Computed values

PET-OMAD-S+D3(BJ) (machine-learned potential) predicts that MoSeTe (P$\bar{3}$m1, #164) has a softest optical mode frequency at q = 0 (negative if unstable) of 33.24 cm^-1. DFT (PBE) predicts that laffittite (AgHgAsS$_{3}$) has a shortest As nearest-neighbour distance of 2.282 Å and a distance from As to its farthest first-shell neighbor of 2.330 Å.